TiN (Fm-3m, no. 225), under uniaxial tension along [111], all other stress components relaxed
functional: DFT (r2SCAN)
tensile stress (true) at 15% extension: 60.9 GPa

Al (Fm-3m), in uniaxial strain normal to (100), lateral lattice held
functional: DFT (PBEsol)
tensile stress (true) at 18% extension: 11.3 GPa
tensile stress (true) at 21% extension: 11.9 GPa

Si (Fd-3m), ordered alloy with Sn on 1 of 8 Si sites, neutral Si7Sn cell of symmetry P-43m, in tension along [111], other stresses relaxed
functional: DFT (PBEsol)
tensile stress (true) at 15% extension: 16.8 GPa
tensile stress (true) at 17.5% extension: 17.4 GPa
tensile stress (true) at 20% extension: 17.2 GPa
tensile stress (true) at 22.5% extension: 16.7 GPa

GaN (P6_3mc, no. 186), ordered substitutional alloy with Be occupying 1/8 of the Ga sites, wurtzite-type, uncharged Ga7BeN8 cell in space group P3m1, [0001] tensile loading with all other stresses relaxed to zero
functional: RPBE
tensile stress (true) at 1% extension: 2.86 GPa
tensile stress (true) at 2.5% extension: 7.13 GPa
tensile stress (true) at 5% extension: 13.9 GPa
tensile stress (true) at 6.2% extension: 16.9 GPa
tensile stress (true) at 7.5% extension: 19.5 GPa
tensile stress (true) at 8.1% extension: 20.4 GPa

InP (F-43m), under a constant hydrostatic pressure of 8 GPa, in tension along [100], other stresses relaxed, stress and strain counted from the hydrostatic state
functional: DFT (PBEsol)
tensile stress (true) at 1% extension: 0.54 GPa
tensile stress (true) at 2.5% extension: 1.42 GPa
tensile stress (true) at 5% extension: 3.06 GPa
tensile stress (true) at 7.5% extension: 4.93 GPa
tensile stress (true) at 10% extension: 6.97 GPa
tensile stress (true) at 12.5% extension: 9.16 GPa

Ga2O3 (C2/m, no. 12), β-Ga2O3 type, a > c > b, monoclinic angle 104°, [100] tension, other stress components relaxed
functional: DFT (r2SCAN)
tensile stress (true) at 1% extension: 1.55 GPa
tensile stress (true) at 2.5% extension: 3.81 GPa
tensile stress (true) at 5% extension: 7.37 GPa
tensile stress (true) at 7.5% extension: 10.5 GPa
tensile stress (true) at 8.8% extension: 11.5 GPa
tensile stress (true) at 10% extension: 12.1 GPa

Ir (Fm-3m, no. 225), pulled along [100] under a steady isostatic pressure of 8 GPa, otherwise free to deform, stress and strain zeroed after pressurization
functional: RPBE
tensile stress (true) at 1% extension: 4.65 GPa
tensile stress (true) at 2.5% extension: 11.5 GPa
tensile stress (true) at 5% extension: 21.8 GPa
tensile stress (true) at 7.5% extension: 30.6 GPa
tensile stress (true) at 10% extension: 37.8 GPa

CoSi2 (Fm-3m), fluorite-type structure, under a constant hydrostatic pressure of 4 GPa, in tension along [111], other stresses relaxed, stress and strain counted from the hydrostatic state
functional: DFT (r2SCAN)
remark: the structure may change to another form before the highest stress
tensile stress (true) at 9.4% extension: 14.5 GPa
tensile stress (true) at 10% extension: 14.4 GPa
tensile stress (true) at 12.5% extension: 18.5 GPa
tensile stress (true) at 15% extension: 23.5 GPa
tensile stress (true) at 17.5% extension: 27.8 GPa
tensile stress (true) at 20% extension: 31.6 GPa

Ta (Im-3m, no. 229), under uniaxial tension along [110], all other stress components relaxed
functional: RPBE
tensile stress (true) at 1% extension: 1.68 GPa
tensile stress (true) at 2.5% extension: 4.32 GPa
tensile stress (true) at 5% extension: 8.06 GPa
tensile stress (true) at 7.5% extension: 10.5 GPa

AlN (P63mc), wurtzite structure, in tension along [10-11], other stresses relaxed
functional: DFT (r2SCAN)
tensile stress (true) at 1% extension: 3.16 GPa
tensile stress (true) at 2.5% extension: 7.89 GPa
tensile stress (true) at 5% extension: 15.6 GPa
tensile stress (true) at 7.5% extension: 23.0 GPa
tensile stress (true) at 10% extension: 29.7 GPa
tensile stress (true) at 12.5% extension: 35.7 GPa

Mo (Im-3m, no. 229), pulled along [111] under a steady isostatic pressure of 4 GPa, otherwise free to deform, stress and strain zeroed after pressurization
functional: DFT (r2SCAN)
tensile stress (true) at 1% extension: 2.73 GPa
tensile stress (true) at 2.5% extension: 6.60 GPa
tensile stress (true) at 5% extension: 12.2 GPa
tensile stress (true) at 7.5% extension: 16.9 GPa
tensile stress (true) at 10% extension: 20.6 GPa
tensile stress (true) at 12.5% extension: 23.3 GPa

RuAl (Pm-3m, no. 221), under uniaxial tension along [100], all other stress components relaxed
functional: RPBE
tensile stress (true) at 15% extension: 21.3 GPa
tensile stress (true) at 16.2% extension: 21.2 GPa
tensile stress (true) at 17.5% extension: 20.2 GPa

MgO (Fm-3m, no. 225), under uniaxial tension along [110], all other stress components relaxed
functional: DFT (PBEsol)
tensile stress (true) at 15% extension: 28.0 GPa

NiAl (Pm-3m, no. 221), under uniaxial strain perpendicular to (111), in-plane lattice parameters fixed
functional: DFT (PBEsol)
remark: past the first instability in r2SCAN
tensile stress (true) at 33% extension: 27.4 GPa
tensile stress (true) at 36% extension: 27.1 GPa

GaAs (F-43m, no. 216), ordered substitutional alloy with C occupying 1/8 of the As sites, charge-neutral Ga8As7C cell with F-43m symmetry, under [111] uniaxial tensile stress, remaining stresses zero
functional: RPBE
tensile stress (true) at 1% extension: 1.01 GPa
tensile stress (true) at 2.5% extension: 2.48 GPa
tensile stress (true) at 5% extension: 4.74 GPa
tensile stress (true) at 7.5% extension: 6.71 GPa
tensile stress (true) at 10% extension: 8.24 GPa
tensile stress (true) at 12.5% extension: 8.68 GPa

Cu (Fm-3m, no. 225), under uniaxial strain perpendicular to (110), in-plane lattice parameters fixed
functional: DFT (r2SCAN)
tensile stress (true) at 1.2% extension: 2.96 GPa
tensile stress (true) at 3% extension: 6.74 GPa
tensile stress (true) at 6% extension: 11.5 GPa
tensile stress (true) at 9% extension: 15.0 GPa
tensile stress (true) at 12% extension: 17.4 GPa

CdTe (F-43m, no. 216), under uniaxial tension along [100], all other stress components relaxed
functional: RPBE
remark: past the first instability in r2SCAN
tensile stress (true) at 32.5% extension: 8.99 GPa
tensile stress (true) at 35% extension: 9.45 GPa
tensile stress (true) at 37.5% extension: 9.83 GPa
tensile stress (true) at 40% extension: 10.1 GPa
tensile stress (true) at 42.5% extension: 10.2 GPa
tensile stress (true) at 45% extension: 10.2 GPa

LiTaO3 (R3c, no. 161), LiNbO3-type, uniaxial tension along [10-1-1], other stress components relaxed
functional: RPBE
tensile stress (true) at 1% extension: 1.62 GPa
tensile stress (true) at 2.5% extension: 3.40 GPa
tensile stress (true) at 5% extension: 5.10 GPa
tensile stress (true) at 6.2% extension: 5.30 GPa
tensile stress (true) at 7.5% extension: 5.16 GPa

W (Im-3m), in tension along [210], other stresses relaxed
functional: DFT (r2SCAN)
tensile stress (true) at 1% extension: 4.26 GPa
tensile stress (true) at 2.5% extension: 10.2 GPa
tensile stress (true) at 5% extension: 18.9 GPa
tensile stress (true) at 7.5% extension: 25.8 GPa
tensile stress (true) at 10% extension: 30.4 GPa
tensile stress (true) at 12.5% extension: 32.4 GPa

Al3Sc (Pm-3m, no. 221), L1_2 phase, under uniaxial tensile stress along [100]
functional: DFT (PBEsol)
remark: past the first instability in r2SCAN
tensile stress (true) at 30% extension: 18.4 GPa
tensile stress (true) at 32.5% extension: 18.2 GPa
tensile stress (true) at 35% extension: 17.9 GPa

SiC (F-43m, no. 216), under uniaxial tension along [110], all other stress components relaxed
functional: RPBE
tensile stress (true) at 1% extension: 4.31 GPa
tensile stress (true) at 2.5% extension: 10.3 GPa
tensile stress (true) at 5% extension: 19.3 GPa
tensile stress (true) at 7.5% extension: 26.9 GPa
tensile stress (true) at 10% extension: 33.3 GPa
tensile stress (true) at 12.5% extension: 38.5 GPa

SrTiO3 (Pm-3m, no. 221), cubic perovskite structure, in tension along [111], other stresses relaxed
functional: DFT (r2SCAN)
remark: in r2SCAN the structure is unstable, or nearly so, even before it's strained; run without spin, though a magnetic state lies lower at the highest stress
tensile stress (true) at 15% extension: 35.1 GPa
tensile stress (true) at 17.5% extension: 39.3 GPa
tensile stress (true) at 20% extension: 43.0 GPa
tensile stress (true) at 22.5% extension: 46.4 GPa
tensile stress (true) at 25% extension: 49.4 GPa
tensile stress (true) at 27.5% extension: 52.1 GPa

Ge (Fd-3m, no. 227), under uniaxial strain perpendicular to (100), in-plane lattice parameters fixed
functional: DFT (r2SCAN)
tensile stress (true) at 18% extension: 15.5 GPa
tensile stress (true) at 21% extension: 16.6 GPa
tensile stress (true) at 24% extension: 17.5 GPa
tensile stress (true) at 27% extension: 18.1 GPa
tensile stress (true) at 30% extension: 18.3 GPa
tensile stress (true) at 33% extension: 18.2 GPa

Pd (Fm-3m, no. 225), under uniaxial tension along [110], all other stress components relaxed
functional: DFT (PBEsol)
tensile stress (true) at 1% extension: 1.31 GPa
tensile stress (true) at 2.5% extension: 2.69 GPa
tensile stress (true) at 5% extension: 3.85 GPa
tensile stress (true) at 7.5% extension: 4.47 GPa
tensile stress (true) at 8.8% extension: 4.71 GPa
tensile stress (true) at 10% extension: 4.77 GPa